Crystal & Symmetry & Case & Method & Remark & Surface energy [J m⁻²] \\
\hline
Nb3Ge2(0001) surface & P63/mcm, No. 193 & - & r2SCAN meta-GGA & - & 1.69 \\
pyroxene-type BiGaO3(1 0 1) surface & - & - & r2SCAN+rVV10 & - & 0.90 \\
Nb3Te2 & I4/mmm & (001) surface & r2SCAN+D4 & - & 0.18 \\
Sb8Te9(0001) surface & R-3m, No. 166 & - & r2SCAN+D4 & - & 0.14 \\
Zr3Ti2Ge3(11-22) surface & P63/mcm, No. 193 & - & r2SCAN meta-GGA & - & 1.97 \\
Sm2Zr2O7 & Fd-3m & (211) surface & r2SCAN meta-GGA & - & 1.78 \\
A15 Mo3Si & Pm-3n & (211) surface & r2SCAN+rVV10 & - & 3.15 \\
KCd4As3(0001) surface & R-3m, No. 166 & - & r2SCAN meta-GGA & - & 0.41 \\
pyrochlore Tl2Mn2O7(1 1 1) surface & - & - & r2SCAN meta-GGA & - & 1.16 \\
Nb4FeP & I422 & (111) surface & r2SCAN meta-GGA & - & 2.52 \\
Na2CdGeS4(1 0 0) surface & I-4, No. 82 & - & r2SCAN meta-GGA & - & 0.41 \\
Sc5Sb4Se(0 0 1) surface & I4/m, No. 87 & - & r2SCAN+rVV10 & - & 0.69 \\
Y4C5 & P2/m & (101) surface & r2SCAN meta-GGA & - & 1.15 \\
BaMn2Fe4O11(0 0 1) surface & Cc, No. 9 & - & r2SCAN+U & may be polar & 1.03 \\
Ba3Ga4O9(0 1 0) surface & P-1, No. 2 & - & r2SCAN meta-GGA & - & 0.92 \\
L10 CuAu & P4/mmm & (100) surface & r2SCAN meta-GGA & - & 1.29 \\